Simulation summary

compound & symmetry & case & theory & electron affinity χ [eV] \\
\hline
ordered In$_{0.8}$Al$_{0.2}$P$_{0.2}$As$_{0.8}$(100) surface & No. 119 & 8.4-Å-thick slab & r2SCAN+D3(BJ)-ATM & 3.84 \\
CaSn$_{2}$Te$_{3}$(10$\bar{1}$0) surface & No. 164 & 11.6-Å-thick slab & HSE06 & 4.04 \\
Ag2SiS3 & Cmc21 & (100) surface, 11.4 Å film & LAK & 3.51 \\
Bi2S2Se & Immm & (010) surface, 13.8 Å film & LDA & 4.71 \\
RbIF & - & (101)-oriented film, approximately 8 Å thick, indexed in the unit cell of the ordered structure & PBEsol & 2.69 \\
Ba2InO3Br & P4/nmm & (100) surface, 10.6 Å film & r2SCAN+D3(BJ)+SOC & 2.86 \\
CsNaTe(100) surface & No. 129 & 5.2-Å-thick slab & PBEsol & 1.22 \\
Bi2O2Se & C2/c & (001) surface, 11.5 Å film & PBEsol & 4.49 \\